DFT results

Formula, Space group, Case, Theory, Remark, Result
Si(100)-(2×1) with the dangling bond of every dimer atom saturated by one H, -, "Cl atom (in Cl3Si; bonded to Si; one of 3 alike) of the adsorbed product of the step Si-H* + SiCl4 → Si-SiCl3* + HCl, adsorbate coverage of 0.85 per nm²", r2SCAN on r2SCAN+rVV10 geometries, the product may have lower forms, "Bader charge of Cl (ground state) -0.74 e; Bader charge of Cl (with the core hole, counting its charge) 0.01 e; adsorbate's gain of Bader electrons with the core hole (which overstates the charge transfer) 0.35"
"P-doped Si3Ge (P-4m2, 6.25% of Ge sites substituted, 7.5×10²⁰ cm⁻³)", -, "ordered alloy supercell, periodic charge-neutral doping, pristine r2SCAN lattice constants", r2SCAN, not checked against measurements, change from spin-orbit coupling in the Fermi level's depth in the band (undoped host with as many electrons in rigid bands) 0.000 eV
α-cristobalite SiO2(101) with 4.9 Q3 silanols (single Si-OH) per nm², -, "reaction O-Hf(OMe)3* + H2O → O-Hf(OH)(OMe)2* + MeOH (co-reactant's ligand exchange; following O-H* + Hf(OMe)4 → O-Hf(OMe)3* + MeOH; the grafted Hf is bonded to one O and one OH of the surface), cell cross-section 1.63 nm² parallel to the surface", r2SCAN+rVV10, not checked against measurements, "adsorption energy before reaction (negative if bound) -0.93 eV; reaction energy (from the separated reactants to the separated products) 0.03 eV; reaction energy (from the separated reactants to the adsorbed products, before desorption) -0.79 eV; desorption energy of the gaseous product 0.82 eV"
amorphous Ga-Zn oxide (Ga:Zn = 5:1), -, "Ga atom (with a share of the trapped electrons; neighbours O at 1.90, 1.98 and 1.98 Å; nearest metal Ga at 2.58 Å; 1.62 Å from the defect) at an O vacancy (charge 0; the missing O was bonded to 2 Ga and 1 Zn; nearest metals Ga at 1.6 Å, Ga at 1.8 Å, Zn at 2.5 Å, Ga at 3.0 Å and Ga at 3.3 Å)", r2SCAN, such values missed their lab check; a learned potential made the glass, quadrupole coupling C_Q of ⁷¹Ga 32.0 MHz; field-gradient asymmetry η 0.39
Ru(0001) with its terrace covered by 4.0 F per nm², -, "etch step *RuF + *F → RuF2(g) (the Ru is an adatom, and takes F from the terrace), simulation cell with a 1.01 nm² cross-section parallel to the surface", rev-vdW-DF2//r2SCAN+rVV10, not checked against measurements, activation barrier 0.52 eV; reverse barrier (from the adsorbed products) 0.18 eV
"disordered RuO2 layer on Ru(0001), with 3.8 OH per nm² (a model of ruthenium's native oxide)", -, "reaction Ru(tmm)(CO)3 → C7H5O3Ru* + H* (by C-H scission; Ru(tmm)(CO)3 = tricarbonyl(trimethylenemethane)ruthenium), 1.57 nm² cell", RPBE//r2SCAN+rVV10, r2SCAN+rVV10 missed its lab check on barriers; includes a change of the surface's moments; its electronic state is in doubt; one patch of a glass that a learned potential made; the adsorbed molecule has a nearly broken bond, activation barrier (from the adsorbed state) 0.74 eV
a free-standing (100) film of 2 cation layers cut from θ (C2/m) Al2O3, -, "indexed on a 11.8 × 2.9 × 5.6 Å cell, bare", r2SCAN+rVV10, not checked against measurements, "effective coordination number in cation layer 1 (counted from the surface, mean of both faces) 4.5"
"wurtzite AlN alloyed with Mg and Zr at 25% and 25% of the cation sites, respectively", -, "fully relaxed Al24Mg12Zr12N48 supercell, one special quasi-random structure", r2SCAN+rVV10, -, mean Born effective charge of Al (perpendicular to c) 2.66 e; mean Born effective charge of Al (along c) 2.79 e; mean Born effective charge of Mg (perpendicular to c) 1.89 e; mean Born effective charge of Mg (along c) 2.04 e; mean Born effective charge of Zr (perpendicular to c) 3.83 e; mean Born effective charge of Zr (along c) 4.30 e
oxygen-vacancy–hydrogen complex near the interface of an amorphous SiO2 film on amorphous InGaZnO4, -, distance from interface 2 into the amorphous InGaZnO4: 2.2 Å, r2SCAN, "one site in one model; the defect moves or rebonds away from this site; an unsure charge correction; a lower structure may be missing; the passivant doesn't stay bonded at the defect; binding against interstitial H probably comes from the glass's unlike sites, not an attraction; includes a wider rearrangement of the stack; not checked against measurements", binding energy (positive if bound) relative to interstitial H 6.0 Å into the amorphous InGaZnO4 (Fermi level at mid-gap of amorphous InGaZnO4) 0.65 eV
bare W(110), -, "reaction AlMe3 → AlMe2* + Me* (AlMe3 = trimethylaluminium) at a full inhibitor layer of acetic acid (bound by AcOH → C2H3O2* + ½ H2; 7.4 per nm²), less one molecule per cell,, 1.48 nm² cell", optB88-vdW//r2SCAN+rVV10, "not checked against measurements; from a constrained structure, not a true saddle; the inhibitors move aside, over an unknown barrier; the true top may be higher", transition-state energy (relative to the separated reactants) 1.38 eV; activation barrier (from the adsorbed state) 1.53 eV
nickel monoaluminide (NiAl), "Pm-3m, No. 221", Zn_Ni center, PBEsol, not checked against measurements, "formation energy relative to that of Zn's most stable site (extreme Ni-rich limit, where a native defect costs no energy) 1.73 eV; formation energy relative to that of Zn's most stable site (extreme Al-rich limit, where a native defect costs no energy) 0.00 eV; formation energy relative to that of Zn's most stable site (chemical potentials midway between their two extremes) 0.73 eV"
monoclinic (P21/c) ZrO2 with La on 6.25% and Y on 6.25% of cation sites and compensating vacancies on 3.12% of O sites, -, "fully relaxed Zr28La2Y2O62 supercell, one special quasi-random structure", r2SCAN+rVV10, -, mean Born effective charge of La 4.25 e; mean Born effective charge of Zr 5.23 e; mean Born effective charge of Y 4.02 e; mean Born effective charge of O -2.63 e